crystal; case; functional; remark; median energy of its other sites above the most stable [eV]
an extra He atom in amorphous WSi2; mean over cells; r2SCAN on a learned potential's geometries; "a learned potential made the glass; too high, as those sites weren't relaxed in DFT"; 2.48